Calculated properties

reduced-density amorphous InGaZnO4 (ρ = 4.75 g cm⁻³), In atom (bonded to 5 O at 2.08 to 2.31 Å), defect-free, quenched sample 1 by r²SCAN with semicore states (remark: such values missed their lab check, which had only other elements; a learned potential made the glass) => QCC C_Q for In-115 -209 MHz